Computed values

With r²SCAN+rVV10, we obtain for the reaction O-H* + In(acac)3 → O-In(acac)2* + Hacac (first ligand exchange) on hydroxylated α-phase Al₂O₃(0001) at 15.3 bridging OH per nm² (calculated in a cell of 1.37 square nanometers) a length of the newly formed In–O bond in the product of 2.06 Å.

Calculations on the reaction O-InMe(dmp)* + H2O → O-In(OH)(dmp)* + CH4 (co-reactant's ligand exchange; following O-H* + InMe2(dmp) → O-InMe(dmp)* + CH4; the grafted In is bonded to two OH of the surface; dmp = 3-dimethylaminopropyl) on hydroxylated rutile SnO₂(110) with 4.7 terminal OH and 4.7 μ-OH per nm² (cell cross-section 1.29 nm² parallel to the surface) with r²SCAN+rVV10 (remark: sensitive to the slab's thickness) yield an In-O bond length of the newly formed bond in the product of 2.06 Å.